Compound  Space group  System  Method  Remark  WF [eV]
(101̄0) Ge1 Ni2 Y1 surface  P6₃/mmc  7.0 Å film  LDA  -  3.59
(1 0 0) Cu1 O6 Ru2 surface  P4₂/mnm  9.0 Å film  PBEsol  -  6.25
(0 0 1) Ir1 Si1 Te1 surface  P2₁/c  8.7 Å film  r2SCAN  -  4.76
S2 Sn1 Te2 W1  Cm  ultrathin sheet, 2 layers  rVV10  doubtful  5.35